Calculated properties

We ran r2SCAN on Ti4W4Co4NiPt3 (Immm) and found that its density is 13.62 g/cm³, its mean nearest-neighbour distance is 2.611 Å, its lattice parameter a is 7.323 Å, its cell parameter along the b axis is 7.646 Å, its cell length c is 7.869 Å and its average distance from Pt to its 12 nearest neighbors is 2.705 Å.